Computed values

| Crystal | Space group | System | Functional | Electron work function [eV] |
|---|---|---|---|---|
| SrCu2Si | P63/mmc, No. 194 | (10-13) facet | r2SCAN | 3.3 |
| ZrTa2C2 | R-3m, No. 166 | (01-15) facet | r2SCAN | 4.1 |
| Mn3FeCo4Sb2 | R-3m, No. 166 | (10-17) facet | r2SCAN | 4.1 |
| La4Ti26N39 | P-1 | (001) surface | r2SCAN | 2.9 |
| MnRhBi3 | Cmmm, No. 65 | (010) facet | r2SCAN+rVV10 | 4.0 |
| Rb2Au | P-3m1, No. 164 | (10-13) facet | r2SCAN+rVV10 | 1.9 |
| ScFeOs2Al2 | P-3m1, No. 164 | (11-20) facet | r2SCAN | 4.2 |
| MgAu2Ga | P63/mmc, No. 194 | (11-22) facet | r2SCAN | 4.2 |
| NbPtAl | Cmcm | (110) surface | r2SCAN | 4.2 |
| NiPtCuIn | Pmmm, No. 47 | (111) facet, treated as non-magnetic | r2SCAN | 4.8 |
| Zr2As | P4/nmm, No. 129 | (111) facet | r2SCAN+rVV10 | 3.8 |
| V2W | Cmme | (112) surface | r2SCAN | 4.6 |
| NiIn3 | P-3m1 | (11-21) surface, no spin | RPBE | 3.9 |
| LaRu2ZnP | P4/nmm, No. 129 | (101) facet | r2SCAN | 3.1 |
| TiNi2Pt | Cmcm, No. 63 | (110) facet, treated as non-magnetic | r2SCAN | 5.1 |
| Ni2B | I4/mcm, No. 140 | (112) facet, treated as non-magnetic | r2SCAN | 4.9 |
| MoTc2B | Cmcm, No. 63 | (023) facet | r2SCAN | 4.6 |
| Ca3Pt2 | P4/mbm, No. 127 | (210) facet | r2SCAN | 2.6 |
| Hf2C | Fd-3m, No. 227 | (100) facet | r2SCAN | 3.7 |
| ordered Ta0.5Nb0.5Re | Fm-3m, No. 225 | (331) facet | r2SCAN | 4.3 |
| NiGaSn | R-3m, No. 166 | (01-15) facet, treated as non-magnetic | r2SCAN | 4.4 |
| MgB2C2 | Cmce, No. 64 | (001) facet | r2SCAN | 3.7 |
| Ti2CN | P4/mmm, No. 123 | (110) facet | r2SCAN | 3.5 |
| VAs2 | I4/mcm | (112) surface | r2SCAN | 4.7 |